Q: What does the RPA on parting layers (on PBEsol's orbitals, with r²SCAN+rVV10's spacing and relaxation) give for Se1 Sn2 Te1 (#26)?
A: The exfoliation energy per unit area at the RPA level is 29.2 meV/Å^2.

Task: estimate the the RPA on parting layers (on PBEsol's orbitals, with r²SCAN+D4's spacing and relaxation) result for GaSiSe (P63mc).
Answer: exfoliation energy per unit area at the RPA level 13.7 meV/Å^2

Task: estimate the the RPA on parting layers (on PBEsol's orbitals, with r²SCAN+rVV10's spacing and relaxation) result for antimony phosphate (#11).
Answer: exfoliation energy per unit area at the RPA level 28.7 meV/Å^2

Q: What does the RPA on parting layers (on PBEsol's orbitals, with r²SCAN+rVV10's spacing and relaxation) give for Ca1 H6 N2 O6 P2 (#147)?
A: The exfoliation energy per unit area at the RPA level is 94.4 meV/Å^2.

Task: estimate the the RPA on parting layers (on PBEsol's orbitals, with r²SCAN+rVV10's spacing and relaxation) result for Cl1 N1 Si1 (#29).
Answer: exfoliation energy per unit area at the RPA level 8.6 meV/Å^2

Q: What does the RPA on parting layers (on PBEsol's orbitals, with rev-vdW-DF2's spacing and relaxation) give for tetradymite (Bi2Te2S) (#166)?
A: The exfoliation energy per unit area at the RPA level is 18.2 meV/Å^2.

Task: estimate the the RPA on parting layers (on PBEsol's orbitals, with r²SCAN+rVV10's spacing and relaxation) result for PbVO3(OH) (P-1).
Answer: exfoliation energy per unit area at the RPA level 24.5 meV/Å^2

Q: What does the RPA on parting layers (on PBEsol's orbitals, with r²SCAN+D4's spacing and relaxation) give for H2Si2O3 (C2)?
A: The exfoliation energy per unit area at the RPA level is 6.5 meV/Å^2.

Task: estimate the the RPA on parting layers (on PBEsol's orbitals, with r²SCAN+U+rVV10's spacing and relaxation) result for Cr1 F1 O1 (#147).
Answer: exfoliation energy per unit area at the RPA level 10.0 meV/Å^2

Q: What does the RPA on parting layers (on PBEsol's orbitals, with r²SCAN+rVV10's spacing and relaxation) give for H2 N3 O1 Re1 W1 (#6)?
A: The exfoliation energy per unit area at the RPA level is 93.3 meV/Å^2.

Q: What does the RPA on parting layers (on PBEsol's orbitals, with r²SCAN+rVV10's spacing and relaxation) give for Cd1 H2 O4 Sn1 (#12)?
A: The exfoliation energy per unit area at the RPA level is 51.6 meV/Å^2.

Q: What does the RPA on parting layers (on PBEsol's orbitals, with optB86b-vdW's spacing and relaxation) give for Al1 S3 Si1 (#148)?
A: The exfoliation energy per unit area at the RPA level is 15.7 meV/Å^2.

Q: What does the RPA on parting layers (on PBEsol's orbitals, with r²SCAN+rVV10's spacing and relaxation) give for Cu1 H4 O4 Rb1 (#12)?
A: The exfoliation energy per unit area at the RPA level is 26.0 meV/Å^2.

Q: What does the RPA on parting layers (on PBEsol's orbitals, with r²SCAN+rVV10's spacing and relaxation) give for H1 Mo1 N3 Si1 (#160)?
A: The exfoliation energy per unit area at the RPA level is 28.1 meV/Å^2.

Task: estimate the the RPA on parting layers (on PBEsol's orbitals, with r²SCAN+rVV10's spacing and relaxation) result for Ge1 H2 O6 Te1 (#1).
Answer: exfoliation energy per unit area at the RPA level 36.1 meV/Å^2

Q: What does the RPA on parting layers (on PBEsol's orbitals, with r²SCAN+rVV10's spacing and relaxation) give for α-NaOH (Cmcm)?
A: The exfoliation energy per unit area at the RPA level is 6.5 meV/Å^2.